* Ti migration in bulk fcc Cu: DFT-PBEsol (remark: the same calculation in r2SCAN missed its lab check) diffusion barrier of the Ti_CuV_Cu pair 0.74 eV